Calculated properties

MVS predicts that an AlRu₂La₂(100) slab (Immm, No. 71) (6.0 Å film) has a work function of 2.91 eV.

LDA predicts that a neutral Sb vacancy (next to 2 S and 4 Te) in a sheet of Sb4STe5 (40-atom cell) has a work function of 4.51 eV.

r²SCAN predicts that the (010) surface of MgOsO4 (Cmmm) (13.0 Å film) has a work function of 6.03 eV.

r²SCAN predicts that a CaSrSi₄(100) slab (I4̄m2, No. 119) (6.5 Å film) has a work function of 3.54 eV.

SG4 predicts that a Ti₆C₃N₂(110) slab (C2/m, No. 12) (13.0 Å film) has a work function of 2.75 eV.

PBEsol gives the (111) surface of Pd6Zn2B (Fm-3m) (13.7 Å film) (remark: doubtful) a work function of 4.92 eV.

r²SCAN gives a BiSnAu₂(100) slab (Pmmn, No. 59) (8.8 Å film) a work function of 4.36 eV.

r2SCAN+SOC gives a Zn₄PtY₅(110) slab (P4/mmm, No. 123) (10.0 Å film) a work function of 3.46 eV.

PBEsol gives the (10-10) surface of Y3NiAl3Ge2 (P-62m) (6.0 Å film) a work function of 3.38 eV.

HSE03 gives an AlZnNi₄Hf₂(101̄0) slab (P3̄m1, No. 164) (10.5 Å film) a work function of 3.75 eV.

PBEsol gives a Ga₂IrLa₅(010) slab (Pbam, No. 55) (12.1 Å film) a work function of 2.71 eV.

PBEsol gives a Co₂WTi₃(110) slab (P4/mmm, No. 123) (8.6 Å film) a work function of 4.40 eV.